Calculations on triclinic Mn2 O16 Ta4 Zn3 (P1) with r²SCAN (on a learned potential's structures, which DFT didn't relax again where its forces were small, with any size correction from that potential's own relaxations) (remark: here with no correction for the supercell's size) yield a migration barrier for O by vacancies along the easiest path of 1.39 eV.
With r2SCAN meta-GGA, we obtain for cubic Ag3 Pt1 (Pm$\bar{3}$m) a volume of 17 Å³/atom.
With HSE06 hybrid DFT, we obtain for rhombohedral In2 Mg1 Se4 (R$\bar{3}$m) a calculated least direct gap of 1.29 eV.
Calculations on a dilute Mo impurity in alpha-Ta$_5$Si$_3$ with r2SCAN meta-GGA yield a heat of solution of Mo of -0.77 eV, a heat of solution of Mo at saturation of -0.20 eV and a change of volume by one atom of Mo of -2.8 Å³.
With GIPAW in r²SCAN-L, on the structure from r²SCAN, we obtain for monoclinic Bi2 O10 Se3 (C2/c) (element: Se) a largest span of ⁷⁷Se's shielding of 302 ppm.
Calculations on orthorhombic Ge8 Mn11(100) (Pnma) with r2SCAN meta-GGA yield a work function of 4.6 eV.
Calculations on cubic Ni1 Sb1 Se1(201) (P2$_1$3) (spin-restricted) with r²SCAN+rVV10 yield a work function of 4.8 eV.
With derived from HSE06, and from the study of doping limits (r²SCAN+rVV10, against HSE06's band edges), we obtain for orthorhombic Ba1 Er2 Te4 (Pnma) a span between the two doping limits of 2.90 eV.
With the study of doping limits (r²SCAN, against HSE06's band edges), we obtain for wadeite-type Rb$_2$SnSi$_3$O$_9$ a n-type doping limit below the conduction-band bottom of 0.59 eV and a p-type doping limit above the valence-band top of 0.30 eV.
With a learned potential, on slabs that it relaxed and DFT didn't, we obtain for Li5Tl2 (R-3m) a mean surface energy of the equilibrium shape, from slabs that a learned potential relaxed and DFT didn't of 0.724 J/m², a share of the equilibrium shape on its main form of face, from slabs that a learned potential relaxed and DFT didn't of 28 %, a flatness of the equilibrium shape, from slabs that a learned potential relaxed and DFT didn't of 1.01, an elongation of the equilibrium shape, from slabs that a learned potential relaxed and DFT didn't of 1 and a sphericity of the equilibrium shape, from slabs that a learned potential relaxed and DFT didn't of 0.96.
With the study of a defect (r²SCAN, against HSE06's band edges), we obtain for Co on Ga's site in GaAl3N4 (Pm) a defect's formation energy in mid-gap, under the growth that favours it of 2.45 eV.
With r²SCAN+rVV10, we obtain for tetragonal Ga1 Li1 S2 (I$\bar{4}$2d) a formation energy of -1.2 eV/atom.
Calculations on the (112) surface of BaSnCl2F2 (P4mm) with r2SCAN meta-GGA (remark: perhaps lowered by a distortion) yield a surface energy of 0.3 J/m2.
Calculations on orthorhombic Ni2 Se1 (Cmcm) with r²SCAN+rVV10 yield a shear modulus of 33 GPa and a Young's modulus of 82 GPa.
With r2SCAN meta-GGA, we obtain for Ti3PtC (Imma) a volume of 14 Å³/atom.
With HSE06 hybrid DFT, we obtain for Li2Zn2W2O9 (P-3c1) a calculated band gap of 4.4 eV.
With r2SCAN meta-GGA, we obtain for the (0001) surface of Mg2ScSbO6 (R3) (remark: may be polar) a surface energy of 1.6 J/m2.
Calculations on monoclinic As4 Se3 Te3 (Cm) with optB86b-vdW yield an exfoliation energy of 24.0 meV/Å².
With r2SCAN meta-GGA, we obtain for orthorhombic Mo5 Nb1 (Cmmm) an adsorption energy of H by r2SCAN of -0.90 eV, an adsorption energy of S by r2SCAN of -3.40 eV and an adsorption energy of H less that of S by r2SCAN of 2.49 eV.
Calculations on Ca3WO6 (R-3) with r²SCAN+rVV10, without spin-orbit coupling, averaged at 300 K, over all directions yield a mean hole mass of 5.13 mₑ.
With r2SCAN meta-GGA, we obtain for orthorhombic Al2 Fe3 Mn1(131) (Cmmm) a surface energy of 1.9 J/m2.
With r²SCAN, from the Fermi surface, we obtain for MnCo3Ge2 (P-3m1) a mean plasma frequency of 4.50 eV.
With r²SCAN+rVV10, we obtain for triclinic Ga4 In2 O9 (P$\bar{1}$) a net magnetic moment of 0.0 μB/atom.
With derived from HSE06, and from the study of a defect (r²SCAN, against HSE06's band edges, with one trapped carrier's self-interaction removed), we obtain for Li$_{Mg}$ in rocksalt MgS a distance of the dopant's acceptor level from the nearer band edge of 0.38 eV.